Simulation summary

Q: What does DFT-r2SCAN give for the (001) facet of La₃Sb₂Se₃ in P4/nmm, No. 129?
A: The adsorption energy of whole H2 in r2SCAN is -0.11 eV.

Task: estimate the DFT-r2SCAN result for NaAgAl₂F₈ in P2₁/m, No. 11.
Answer: formation energy -3.29 eV/atom

Q: What does r2SCAN+rVV10 give for Cs₂BaTe₂ in P-3m1, No. 164?
A: The net magnetic moment is 0.00 μB/atom.

Q: What does DFT-r2SCAN give for orthorhombic SiAs₂ in Pbam, No. 55?
A: The bulk modulus is 18 GPa.